Computed values

Compound, Space group, System, Functional, Volume per atom [A^3/atom]
LaY2Al9, R-3m, -, PBEsol, 20
ScZrSi2Sb2, P4mm, -, PET-MAD-S 1.6 (machine-learned potential), 21
PSF3, Pmn21, at 1.5 GPa, optPBE-vdW, 17
Au6ZnCu2, P-1, -, HSE06, 16